DFT results

Calculations on orthorhombic SnPbZrHfO$_{6}$ (No. 44) (on the lattice of SnPbZrTiO6) with PBEsol yield a mean nearest-neighbor separation of 2.082 Å and a mean bond length between the Hf site and its 5 nearest neighbours of 2.008 Å. Calculations on V2O5 (P-1) (+3% biaxial strain in the (100) plane, other dimensions held) with PBE+D3(BJ) yield a mean nearest-neighbor separation of 1.693 Å, a smallest first-neighbour distance of oxygen of 1.596 Å and a longest O–neighbour distance in the first coordination sphere of 2.051 Å. Calculations on an atomically thin sheet of TiMoSeTe$_{3}$ with PBEsol yield a mean nearest-neighbor separation of 2.612 Å, a z$_{max}$ − z$_{min}$ of the atomic positions of 3.736 Å, an a-axis length of 3.416 Å, a b of 6.132 Å and a mean bond length between the Ti site and its 6 nearest neighbours of 2.689 Å. Calculations on monoclinic Au$_{3}$Pd$_{2}$Sn (No. 12) (on the lattice of Au3In2Sn) with PBEsol yield a mean nearest-neighbor separation of 2.759 Å and a mean bond length between the Pd site and its 9 nearest neighbours of 2.932 Å. Calculations on monoclinic WMoTe$_{4}$ (No. 11) (+1.5% shear strain between [010] and [001]) with PBE+D3(BJ) yield a mean nearest-neighbor separation of 2.735 Å, a smallest first-neighbour distance of molybdenum of 2.700 Å and a longest Mo–neighbour distance in the first coordination sphere of 2.874 Å. Calculations on tetragonal strontium dioxide (No. 139) (on the lattice of SrN2) with PBE yield a mean nearest-neighbor separation of 1.793 Å and a first-shell ⟨d⟩ at the O site of 1.486 Å. Calculations on monoclinic PtPdIn$_{2}$ (No. 12) (on the lattice of PtPdCd2) with PBE yield a mean nearest-neighbor separation of 2.837 Å and a mean bond length between the In site and its 12 nearest neighbours of 2.937 Å. Calculations on rhombohedral Hf$_{2}$Mo$_{2}$C$_{3}$ (No. 160) (+3% biaxial strain in the (11-20) plane, other dimensions held) with PBE yield a mean nearest-neighbor separation of 2.190 Å, a smallest first-neighbour distance of carbon of 2.051 Å and a longest C–neighbour distance in the first coordination sphere of 2.413 Å. With PBEsol, we obtain for GeSi5C5Sn (Cm) (+3.6% shear strain between [100] and [010]) a mean nearest-neighbor separation of 1.958 Å, a smallest first-neighbour distance of carbon of 1.881 Å and a longest C–neighbour distance in the first coordination sphere of 2.216 Å. Calculations on zinc-blende aluminum monophosphide (No. 216) (+1.6% biaxial strain in the (111) plane, other dimensions held) with PBE yield a mean nearest-neighbor separation of 2.397 Å, a smallest first-neighbour distance of aluminum of 2.397 Å and a longest Al–neighbour distance in the first coordination sphere of 2.413 Å. With PBE, we obtain for rhombohedral InGaO$_{3}$ (No. 155) (-2.25% biaxial strain in the (0001) plane, other dimensions held) a mean nearest-neighbor separation of 2.024 Å, a smallest first-neighbour distance of oxygen of 1.971 Å and a longest O–neighbour distance in the first coordination sphere of 2.081 Å. With PBE, we obtain for monoclinic Mg$_{2}$Cd$_{2}$Se$_{3}$Te (No. 8) (+2.4% biaxial strain in the (001) plane, other dimensions held) a mean nearest-neighbor separation of 2.689 Å, a smallest first-neighbour distance of magnesium of 2.641 Å and a longest Mg–neighbour distance in the first coordination sphere of 2.858 Å. Calculations on SnHfSiO6 (P2) (+2% uniaxial strain along [010], other dimensions held) with PBEsol yield a mean nearest-neighbor separation of 1.767 Å, a smallest first-neighbour distance of silicon of 1.631 Å and a longest Si–neighbour distance in the first coordination sphere of 1.632 Å. Calculations on pilsenite (Bi$_{4}$Te$_{3}$) (+3% biaxial strain in the (0001) plane, other dimensions held) with PBE yield a mean nearest-neighbor separation of 3.167 Å, a smallest first-neighbour distance of tellurium of 3.145 Å and a longest Te–neighbour distance in the first coordination sphere of 3.336 Å. With PBE, we obtain for orthorhombic Sc$_{5}$InN$_{6}$ (No. 65) (+3% shear strain between [100] and [001]) a mean nearest-neighbor separation of 2.244 Å, a smallest first-neighbour distance of indium of 2.276 Å and a longest In–neighbour distance in the first coordination sphere of 2.358 Å. With r²SCAN+D3(BJ), we obtain for triclinic H$_{12}$CuGeN$_{2}$O$_{6}$ (No. 2) (on the lattice of H12CuSnN2O6) a mean nearest-neighbor separation of 1.082 Å and a mean bond length between the Ge site and its 6 nearest neighbours of 1.914 Å. Calculations on hexagonal CoPd (No. 187) (+2.4% uniaxial strain along [11-20], other dimensions held) with PBEsol yield a mean nearest-neighbor separation of 2.603 Å, a smallest first-neighbour distance of palladium of 2.603 Å and a longest Pd–neighbour distance in the first coordination sphere of 2.716 Å. Calculations on TlSe-type TlInS2 (I4/mcm) (+4.5% shear strain between [001] and [100]) with r2SCAN yield a mean nearest-neighbor separation of 2.693 Å, a smallest first-neighbour distance of sulfur of 2.494 Å and a longest S–neighbour distance in the first coordination sphere of 2.504 Å. With r2SCAN, we obtain for cubic perovskite potassium tin triiodide (No. 221) (on the lattice of RbSnI3) a mean nearest-neighbor separation of 3.370 Å and a mean bond length between the K site and its 12 nearest neighbours of 4.402 Å. With PBEsol, we obtain for an atomically thin sheet of Al$_{2}$BN$_{3}$ (+1% biaxial strain in its plane) a mean nearest-neighbor separation of 1.593 Å, a z$_{max}$ − z$_{min}$ of the atomic positions of 0.000 Å, a smallest first-neighbour distance of boron of 1.480 Å and a longest B–neighbour distance in the first coordination sphere of 1.480 Å. Calculations on NaAu2N (P4/mmm) (on the lattice of AgAu2N) with PBEsol yield a mean nearest-neighbor separation of 2.111 Å and a mean bond length between the Na site and its 2 nearest neighbours of 2.166 Å. With PBEsol, we obtain for a sheet of TiSe2 (+1.2% biaxial strain in its plane) a mean nearest-neighbor separation of 2.541 Å, a z$_{max}$ − z$_{min}$ of the atomic positions of 3.076 Å, a smallest first-neighbour distance of titanium of 2.541 Å and a longest Ti–neighbour distance in the first coordination sphere of 2.541 Å. Calculations on InScAl2N4 (P3m1) (on the lattice of InGaAl2N4) with PBE yield a mean nearest-neighbor separation of 1.927 Å and a mean bond length between the Sc site and its 4 nearest neighbours of 2.035 Å. Calculations on orthorhombic BeBrCl (No. 46) (+2% uniaxial strain along [001], other dimensions held) with r²SCAN+D3(BJ) yield a mean nearest-neighbor separation of 2.081 Å, a smallest first-neighbour distance of chlorine of 2.026 Å and a longest Cl–neighbour distance in the first coordination sphere of 2.026 Å.